DFT results

Calculations on inward diffusion of H at the Si-terminated MnP-type RhSi(011) surface (axes b < a < c, the most weakly bound atom of an adsorbed layer of 10.1 H atoms/nm² (8 per cell), with the others left on the surface, from its most stable site up to 2.15 Å deep to that 2.15 to 4.3 Å deep) with rev-vdW-DF2 (remark: not checked against measurements) yield an overall barrier (without zero-point energy) of 0.58 eV, a zero-point correction to the barrier of -0.04 eV and a rate prefactor (300 °C) of 1.1e+13 s⁻¹. With BEEF-vdW on rescaled rev-vdW-DF2 geometries, we obtain for S diffusion into the Si-terminated hexagonal MoSi₂(101̄1) surface (sulfur coverage 1.4 nm⁻², from the most favorable site on the surface to the most favorable one at most 2.15 Å beneath it) (remark: not checked against measurements; the saddle leads to a state with a displaced host atom) an overall barrier (without zero-point energy) of 5.46 eV. Calculations on the etch step *AlF2 + *O + HF(g) + HF(g) → *AlF2-F + *O-H + HF(g) (HF splitting its H-F bond over AlF2 and O, with a second HF as the proton's relay) on non-crystalline Al₂O₃ bearing 7.2 fluorine atoms per nm² (Al site, starting bond distances to F/F/O/O = 1.65/1.72/1.79/1.82 Å, 1.11 nm² cell) with rev-vdW-DF2//r2SCAN+rVV10 (remark: not checked against measurements; a better way to the gas may need less; a higher saddle may lie on the way; a lower path may exist; one patch of a glass that a learned potential made; one site of one small amorphous model; the barrier may be largely the molecule's release from another site; the surface is metastable, as it has a lower form) yield an overall barrier (largest rise from any state to a later one, desorption included) of 1.42 eV. Calculations on the reaction O-H* + Cu(hfac)2 → O-Cu(hfac)* + Hhfac (first ligand exchange) on α-cristobalite SiO2(101) with 4.9 single silanols per nm² (1.63 nm² cell) with r2SCAN+rVV10 (remark: this method missed its lab check on barriers; the saddle may be that of another motion) yield an overall barrier (largest rise from any state to a later one, desorption included) of 1.77 eV. With rev-vdW-DF2//r2SCAN+rVV10, we obtain for the etch step *RuO2 + *F → RuO2F(g) (the Ru is an adatom, and takes F from the terrace) on Ru(10-10) with 9.8 F per nm² on its terrace (0.92 nm² cell) (remark: not checked against measurements; its electronic state is in doubt; r2SCAN+rVV10's magnetism here may be an artefact; the open-shell product is less sure) an overall barrier (largest rise from any state to a later one, desorption included) of 4.03 eV. Calculations on the ligand transfer F* + Zn(CH3)2 → CH3* + ZnF(CH3), which hands CH3 to a top Ga atom (originally bonded to 3 F and 2 O) on fluorinated β-Ga₂O₃(010) with 11.6 F/nm² (1.37 nm² supercell) with HSE06-D3(BJ)//r2SCAN+rVV10 (remark: r2SCAN+rVV10 missed its lab check on barriers; no saddle was found; the product has a lower form; the surface is metastable, as it has a lower form) yield an overall barrier (largest rise from any state to a later one, desorption included) of 2.23 eV. Calculations on the ligand transfer F* + Si(CH3)4 → CH3* + SiF(CH3)3, which hands CH3 to the added Ga atom (originally bonded to 6 F) on GaF₃(011̄2) with one added GaF₃ unit (2.01 nm² supercell) with rev-vdW-DF2//r2SCAN+rVV10 (remark: r2SCAN+rVV10 missed its lab check on barriers; a higher saddle may lie on the way; a surface atom is also pulled from its site; the barrier may be largely the molecule's release from another site; the product has a lower form; the saddle covers only part of the step; the saddle may be that of another motion) yield an overall barrier (largest rise from any state to a later one, desorption included) of 1.20 eV. With HSE06-D3(BJ)//r2SCAN+rVV10, we obtain for the ligand transfer F* + HCl → Cl* + HF, which hands Cl to a top Al atom (originally bonded to 6 F) on α-AlF₃(011̄2) at its sixfold-coordinated site (1.92 nm² supercell) (remark: r2SCAN+rVV10 missed its lab check on barriers; a higher saddle may lie on the way; a lower path may exist; a more strongly bound state lies off this path; the barrier may be largely the molecule's release from another site; the saddle may be that of another motion) an overall barrier (largest rise from any state to a later one, desorption included) of 1.39 eV. With r2SCAN+rVV10, we obtain for the reaction N-H* + SiH3(NiPr2) → N-SiH3* + HNiPr2 (first ligand exchange) on aminated monoclinic HfO2(001), with 3.8 bridging NH2 and 3.8 bridging OH per nm² (cell area 1.06 nm²) (remark: this method missed its lab check on barriers; the path ends above the lowest product, and the step's own rise may be far lower) an overall barrier (largest rise from any state to a later one, desorption included) of 1.42 eV. With rev-vdW-DF2, we obtain for inward migration of atomic nitrogen at the (110) surface of tungsten (10.5 at./nm² of adsorbed N (6 per simulation cell), weakest-bound atom migrating from the shallower (≤ 2.15 Å) to the deeper (2.15–4.3 Å) subsurface region, most stable site in each, others as surface spectators) (remark: not checked against measurements) an overall barrier (without zero-point energy) of 2.09 eV, a zero-point correction to the barrier of -0.02 eV and a rate prefactor (300 °C) of 7.3e+12 s⁻¹. With BEEF-vdW on rescaled rev-vdW-DF2 geometries, we obtain for F diffusing outward at the Mo(111) surface (absorbed F (up to 2.15 Å deep) to adsorbed, each in its lowest-energy site, 1.9 atoms/nm²) (remark: not checked against measurements) an overall barrier (without zero-point energy) of 0.70 eV. Calculations on inward migration of atomic sulfur at the (110) surface of niobium (S areal density 1.6 nm⁻², from the energetically preferred site in the top 2.15 Å to that 2.15–4.3 Å below the surface) with RPBE on rescaled rev-vdW-DF2 geometries (remark: not checked against measurements; a host atom moved far off its site) yield an overall barrier (without zero-point energy) of 1.81 eV. Calculations on the etch step (*Si)2(*SiCl)CCl → the surface without it + CCl2(g) (CCl2 leaving, with its neighbour's Cl; C in place of the reacting Si atom) on (2×1) Si(100) with one chlorine atom chemisorbed on each atom of the surface dimers (cell area 1.18 nm²) with rev-vdW-DF2//r2SCAN+rVV10 (remark: r2SCAN+rVV10 missed its lab check on barriers; a spin crossing wasn't calculated; for the first to leave a perfect terrace; other bonds change too; the products lie above the transition state; the saddle covers only part of the step) yield an overall barrier (largest rise from any state to a later one, desorption included) of 6.85 eV. Calculations on inward diffusion of S at the N-terminated ε-TaN(10-11) surface (1.2 S atoms/nm², from its most stable site on the surface to that 2.15 to 4.3 Å deep) with rev-vdW-DF2 (remark: not checked against measurements; the saddle leads to a state with a displaced host atom) yield an overall barrier (without zero-point energy) of 9.95 eV. Calculations on the reaction N-H* + Al(OiPr)3 → N-Al(OiPr)2* + iPrOH (first ligand exchange) on β-Si₃N₄(0001) functionalized with 6.0 NH₂ and 6.0 NH per square nanometer (cell area 1.50 nm²) with HSE06-D3(BJ)//r2SCAN+rVV10 with a ωB97M-V cluster correction (remark: r2SCAN+rVV10 missed its lab check on barriers; the path ends above the lowest product, and the step's own rise may be far lower) yield an overall barrier (largest rise from any state to a later one, desorption included) of 2.27 eV. With RPBE//r2SCAN+rVV10, we obtain for the ligand transfer F* + BCl3 → Cl* + BFCl2, which hands Cl to a top Zn atom (originally bonded to 4 F and 1 O; already with 1 Cl in place of as many F) on fluorinated (101̄0)-oriented wurtzite ZnO, fluorine areal density 11.9×10¹⁴ cm⁻² (1.34 nm² supercell) (remark: r2SCAN+rVV10 missed its lab check on barriers; a barrierless path may exist; a more strongly bound state lies off this path; the saddle covers only part of the step; the surface is metastable, as it has a lower form) an overall barrier (largest rise from any state to a later one, desorption included) of 0.96 eV.